PBE+D3(BJ) run on PdTa2Se6 (C2/m), ultrathin sheet, 1L nanosheet finished: mean nearest-neighbour (NN) spacing = 2.534 Å, separation of the outermost nuclei along the surface normal = 3.942 Å, lattice constant a = 3.355 Å, lattice constant b = 18.82 Å